r2SCAN+U+rVV10 and HSE06 gives lepidocrocite (FeHO₂) [Cmc2₁] a frequency ω of the strongest infrared-active mode of 3131 cm⁻¹, a band strength A of the most intense IR absorption of 2561 km/mol, a summed IR intensity ΣI_IR of 6370 km/mol and a highest polar LO phonon frequency of 3286 cm⁻¹.
r2SCAN+rVV10 and PBEsol+U predicts that Bi₄MnS₇ [C2/m] has a frequency ω of the strongest infrared-active mode of 86 cm⁻¹, a band strength A of the most intense IR absorption of 4471 km/mol, a summed IR intensity ΣI_IR of 11008 km/mol and a highest polar LO phonon frequency of 309 cm⁻¹.
r2SCAN+rVV10 and r2SCAN predicts that CdZn3Se4 [P-4m2] has a frequency ω of the strongest infrared-active mode of 205 cm⁻¹, a band strength A of the most intense IR absorption of 559 km/mol, a summed IR intensity ΣI_IR of 1347 km/mol and a highest polar LO phonon frequency of 243 cm⁻¹.
r²SCAN predicts that BeS [R3m] has a frequency ω of the strongest infrared-active mode of 564 cm⁻¹, a band strength A of the most intense IR absorption of 727 km/mol, a summed IR intensity ΣI_IR of 1152 km/mol and a highest polar LO phonon frequency of 674 cm⁻¹.
r2SCAN and HSE06 predicts that Gd₂O₇Si₂ [P2₁/c] has a frequency ω of the strongest infrared-active mode of 871 cm⁻¹, a band strength A of the most intense IR absorption of 777 km/mol, a summed IR intensity ΣI_IR of 8401 km/mol and a highest polar LO phonon frequency of 1061 cm⁻¹.
r²SCAN predicts that beta-B₄CaO₇ has a frequency ω of the strongest infrared-active mode of 1034 cm⁻¹, a band strength A of the most intense IR absorption of 2028 km/mol, a summed IR intensity ΣI_IR of 11709 km/mol and a highest polar LO phonon frequency of 1345 cm⁻¹.
r²SCAN gives BCl₂CsO₃Zn₂ [R32] a frequency ω of the strongest infrared-active mode of 1256 cm⁻¹, a band strength A of the most intense IR absorption of 2802 km/mol, a summed IR intensity ΣI_IR of 4168 km/mol and a highest polar LO phonon frequency of 1313 cm⁻¹.
r2SCAN and HSE06 gives Ca2NiN2 [I4/mmm] a frequency ω of the strongest infrared-active mode of 739 cm⁻¹, a band strength A of the most intense IR absorption of 1987 km/mol, a summed IR intensity ΣI_IR of 4312 km/mol and a highest polar LO phonon frequency of 859 cm⁻¹.
r2SCAN+U and HSE06 gives ErCrO3 [Pnma] a frequency ω of the strongest infrared-active mode of 481 cm⁻¹, a band strength A of the most intense IR absorption of 608 km/mol, a summed IR intensity ΣI_IR of 4287 km/mol and a highest polar LO phonon frequency of 734 cm⁻¹.
r2SCAN+U and HSE06 gives Ca2MnNb2O8 [C2/c] a frequency ω of the strongest infrared-active mode of 454 cm⁻¹, a band strength A of the most intense IR absorption of 1993 km/mol, a summed IR intensity ΣI_IR of 12953 km/mol and a highest polar LO phonon frequency of 825 cm⁻¹.
r2SCAN+rVV10 and r2SCAN predicts that rock-salt BaTe [Fm3̄m] has a frequency ω of the strongest infrared-active mode of 98 cm⁻¹, a band strength A of the most intense IR absorption of 281 km/mol, a summed IR intensity ΣI_IR of 281 km/mol and a highest polar LO phonon frequency of 141 cm⁻¹.
r²SCAN predicts that BiO₄V [C2] has a frequency ω of the strongest infrared-active mode of 727 cm⁻¹, a band strength A of the most intense IR absorption of 1829 km/mol, a summed IR intensity ΣI_IR of 6824 km/mol and a highest polar LO phonon frequency of 922 cm⁻¹.